{"formula": "O vacancy in the near-interface region of SiO₂ on polar-face 4H-SiC", "case": "3.8 Å into the amorphous SiO2 from interface 2, the C face, (000-1), of 4H-SiC against SiO2, at a site bonded to 2 Si", "xc": "HISS", "remark": "one site in one model; a metastable level in HSE06; the same calculation in HSE06 missed its lab check", "transition level above valence band of 4H-SiC (+2/+1) [eV]": 2.40, "transition level above valence band of 4H-SiC (+1/0) [eV]": 1.30}